RPBE ΔSCF on r2SCAN+rVV10 geometries run on clean Mo(110), Si atom (bonded to 3 C and Cl) of intact adsorbed SiMe3Cl, at a coverage of 0.89/nm² (remark: its lab check passed, but had no case like this; at best metastable, as a reacted form is lower) finished: silicon 2p3/2 electron binding energy below the Fermi level after calibration against a single experimental peak = 101.45 eV